Simulation summary

With r2SCAN meta-GGA, we obtain for solute Mg at a Σ = 3 (110) twist boundary in BCC Mo (most favorable segregation site, 1 solute per 0.84 nm²) a nearest Mo neighbor distance of the Mg solute of 2.72 Å, a Bader charge of the magnesium solute of 1.55 e and a V_Voronoi of the Mg solute of 16.3 Å³.